Calculations on substitutional F at the O site in a-InGaZnO with In:Ga:Zn = 1:1:2 (O site, originally CN = 3 with r(O–Zn) = 1.92, 1.95 Å and r(O–In) = 2.11 Å, EC − EF = 0, w.r.t. ½F2 and ½O2) with DD-PBE0 (remark: a learned potential made the glass; not checked against measurements; one site in one model; includes a lasting rearrangement of the glass) yield a formation energy (charge -1) of -0.78 eV.